Task: estimate the r2SCAN+rVV10 result for CdCl4Cu (space group C2/c).
Answer: hole effective mass along the b axis 1.8 m₀, c-axis hole effective mass 8.7 m₀ and m_h* (⊥ bc plane) 30 m₀

Q: What does r2SCAN+U give for Cl6PuTlV (space group P-31c)?
A: The ΔH_f is -1.88 eV per atom.

Q: What does r²SCAN give for La3Al2Ge3 (space group Cmcm)?
A: The mean atoms-in-molecules (AIM) charge on La is 1.24 e, the mean atoms-in-molecules (AIM) charge on Al is 0.98 e and the mean atoms-in-molecules (AIM) charge on Ge is -1.89 e.

Q: What does r²SCAN give for InY2Zn6 (space group P-3m1) (remark: metallic, and in good metals electrons carry most of the heat)?
A: The B/G ratio is 4.14, the longitudinal wave speed c_L is 3.93 km s⁻¹, the transverse speed of sound is 1.68 km s⁻¹, the Debye velocity is 1.90 km s⁻¹, the θ_D is 214 K and the glass limit of κ_lat is 0.58 W/m·K.